| Compound | Symmetry | System | Theory | Remark | Result |
|---|---|---|---|---|---|
| baddeleyite-type HfO2 | - | scandium-hydrogen pair (Sc_Hf–H_i), charge -1, spin 1/2, about C1 symmetry, nucleus: O with 4 Hf at 2.11 to 2.28 Å, 2.19 Å from the atom with the most spin | PBEsol on HSE06 geometries | this charge is never the stable one | ¹⁷O isotropic hyperfine coupling constant -4.46 MHz; A_dip(¹⁷O) (A∥ = A_iso + 2A_dip) -6.71 MHz; e²qQ/h for ¹⁷O -0.44 MHz; net spin within the atom's Voronoi cell 0.071 electrons |
| monoclinic ZrO2 | P21/c, No. 14 | aluminum-germanium pair (Al_Zr–Ge_Zr), charge 0, spin 1/2, about C1 symmetry, nucleus: O with 1 Ge at 1.80 Å and 2 Zr at 2.26 to 2.32 Å, 2.45 Å from the atom with the most spin | DD-PBE0 on HSE06 geometries | a lower, rearranged state exists | ¹⁷O isotropic hyperfine coupling constant -27.1 MHz; A_dip(¹⁷O) (A∥ = A_iso + 2A_dip) -21.1 MHz; e²qQ/h for ¹⁷O -6.16 MHz; net spin within the atom's Voronoi cell 0.119 electrons |
| quartz (SiO2) | P3221, No. 154 | germanium-zirconium pair (Ge_Si–Zr_Si), charge -1, spin 1/2, about C1 symmetry, nucleus: O with 1 Ge at 1.80 Å and 1 Zr at 1.92 Å, 1.8 Å from the atom with the most spin | PBEsol on HSE06 geometries | a lower, rearranged state exists | ¹⁷O isotropic hyperfine coupling constant -12.4 MHz; A_dip(¹⁷O) (A∥ = A_iso + 2A_dip) -4.52 MHz; e²qQ/h for ¹⁷O -3.44 MHz; net spin within the atom's Voronoi cell 0.029 electrons |
| sapphire (Al2O3) | - | silver at an interstitial site, charge +2, spin 1/2, about Ci symmetry, nucleus: O with 4 Al at 1.85 to 1.98 Å, 4.63 Å from the atom with the most spin, mean of 2 alike | r²SCAN on HSE06 geometries | in a test radical the isotropic part was over 25% off the all-electron value | ¹⁷O isotropic hyperfine coupling constant -2.81 MHz; A_dip(¹⁷O) (A∥ = A_iso + 2A_dip) -1.42 MHz |
| β-Ga2O3 | C2/m, No. 12 | technetium-for-gallium substitution, charge +2, spin 1, on the Ga site with 6 O at a mean 2.00 Å, about C1 symmetry, nucleus: O with 2 Ga at 1.87 to 2.02 Å and 1 Tc at 1.95 Å, 1.95 Å from the atom with the most spin | hybrid DFT (HSE06) | - | ¹⁷O isotropic hyperfine coupling constant -5.73 MHz; A_dip(¹⁷O) (A∥ = A_iso + 2A_dip) -6.89 MHz; e²qQ/h for ¹⁷O 4.78 MHz; electric field gradient asymmetry parameter 0.52; net spin within the atom's Voronoi cell 0.135 electrons; PAW-sphere s spin population of the atom 0.002 electrons |
| hexagonal La2O3 | P-3m1, No. 164 | nitrogen-zirconium pair (N_O–Zr_La), charge +1, spin 1/2, on the O site with 6 La at a mean 2.73 Å, about C1 symmetry, nucleus: O with 1 Zr at 2.13 Å and 3 La at 2.46 to 2.58 Å, 2.65 Å from the atom with the most spin | PBEsol on HSE06 geometries | this charge is never the stable one | ¹⁷O isotropic hyperfine coupling constant -17.0 MHz; A_dip(¹⁷O) (A∥ = A_iso + 2A_dip) -16.3 MHz; e²qQ/h for ¹⁷O -1.51 MHz; net spin within the atom's Voronoi cell 0.106 electrons |
| MgO | - | aluminum-nitrogen pair (Al_Mg–N_O), charge +1, spin 1/2, about C2v symmetry, nucleus: O with 1 Al at 1.99 Å and 5 Mg at 2.10 to 2.24 Å, 2.81 Å from the atom with the most spin, mean of 4 alike | DD-PBE0 on HSE06 geometries | - | ¹⁷O isotropic hyperfine coupling constant -2.10 MHz; A_dip(¹⁷O) (A∥ = A_iso + 2A_dip) -2.38 MHz; e²qQ/h for ¹⁷O -1.62 MHz; net spin within the atom's Voronoi cell 0.011 electrons |
| ZrHfO4 | Pc, No. 7 | aluminum-aluminum pair (Al_Hf–Al_Zr), polar orthorhombic phase, Hf and Zr in alternate (001) planes, charge -1, spin 1/2, about C1 symmetry, nucleus: O with 1 Al at 1.95 Å, 1 Hf at 2.04 Å and 1 Zr at 2.17 Å, 2.46 Å from the atom with the most spin | DD-PBE0 on HSE06 geometries | this charge is never the stable one | ¹⁷O isotropic hyperfine coupling constant -19.1 MHz; A_dip(¹⁷O) (A∥ = A_iso + 2A_dip) -18.5 MHz; e²qQ/h for ¹⁷O -1.26 MHz; net spin within the atom's Voronoi cell 0.108 electrons |
| HfSiO4 | I41/amd, No. 141 | titanium-for-hafnium substitution, charge -1, spin 1/2, about D2d symmetry, nucleus: O with 1 Si at 1.61 Å, 1 Ti at 2.12 Å and 1 Hf at 2.20 Å, 2.12 Å from the atom with the most spin, mean of 4 alike | r²SCAN on HSE06 geometries | in a test radical the isotropic part was over 25% off the all-electron value | ¹⁷O isotropic hyperfine coupling constant 2.90 MHz; A_dip(¹⁷O) (A∥ = A_iso + 2A_dip) -1.66 MHz |
| cassiterite (SnO2) | - | cadmium-for-tin substitution, charge -1, spin 1/2, about C2h symmetry, nucleus: O with 2 Sn at 2.01 Å and 1 Cd at 2.16 Å, 3.05 Å from the atom with the most spin, mean of 2 alike | DD-PBE0 on HSE06 geometries | - | ¹⁷O isotropic hyperfine coupling constant -23.4 MHz; A_dip(¹⁷O) (A∥ = A_iso + 2A_dip) -15.0 MHz; e²qQ/h for ¹⁷O 6.87 MHz; net spin within the atom's Voronoi cell 0.088 electrons |
| rutile GeO2 | P42/mnm, No. 136 | iridium-for-germanium substitution, charge 0, spin 1/2, about D2h symmetry, nucleus: O with 3 Ge at 1.88 to 1.91 Å, 3.93 Å from the atom with the most spin, mean of 8 alike | PBEsol on HSE06 geometries | - | ¹⁷O isotropic hyperfine coupling constant -1.02 MHz; A_dip(¹⁷O) (A∥ = A_iso + 2A_dip) -0.65 MHz; e²qQ/h for ¹⁷O 7.77 MHz; net spin within the atom's Voronoi cell 0.003 electrons |
| 4H-SiC | P63mc, No. 186 | oxygen-scandium pair (O_C–Sc_Si), 4H polytype, charge 0, spin 1/2, on the hexagonal site of C and the quasi-cubic site of Si, about C1 symmetry, nucleus: O with 2 Si at 1.73 Å and 1 Sc at 2.05 Å, part of the defect, 2.54 Å from the atom with the most spin | DD-PBE0 on HSE06 geometries | - | ¹⁷O isotropic hyperfine coupling constant -102 MHz; A_dip(¹⁷O) (A∥ = A_iso + 2A_dip) -10.9 MHz; e²qQ/h for ¹⁷O -5.28 MHz; net spin within the atom's Voronoi cell 0.101 electrons |
| AlN | - | carbon-oxygen pair (C_N–O_N), charge -1, spin 1/2, about Cs symmetry, nucleus: O with 4 Al at 1.84 to 2.03 Å, part of the defect, 2.02 Å from the atom with the most spin | PBEsol on HSE06 geometries | this charge is never the stable one | ¹⁷O isotropic hyperfine coupling constant -215 MHz; A_dip(¹⁷O) (A∥ = A_iso + 2A_dip) -8.27 MHz; e²qQ/h for ¹⁷O -0.21 MHz; net spin within the atom's Voronoi cell 0.095 electrons |